DFT results

Within PBEsol ΔSCF on r2SCAN geometries, a substitutional O impurity at the C site neighboring a substitutional Sc impurity at the Si site (OC–ScSi) in 4H-carborundum (4H polytype, charge -1, on the C site with 4 Si at 1.88 to 1.90 Å and the Si site with 4 C at 1.88 to 1.89 Å, atom: Sc with 1 O at 2.11 Å and 3 C at 2.12 to 2.28 Å, part of the defect) (remark: such values missed their lab check, which had only other elements) is found to have a Sc 2p XPS chemical shift vs. Sc on the Si site (q = -1) of 0.08 eV.